Computed values

the second transition state in the aqueous cleavage of the W-O bond of WO2(OH)-OWO2OH (a cluster model of WO3) by F⁻, 1 further explicit water, etchant at 1 mol/L, a path on which the metal first binds the new group; at this point: W-O forms, W-O breaks and H transfer by ωB97M-V/SMD//B3LYP-D4 -> W-O Wiberg bond order (bond to the leaving group) 0.11, intrinsic atomic orbital charge on the central W 2.09 e, intrinsic atomic orbital charge on the leaving O -0.77 e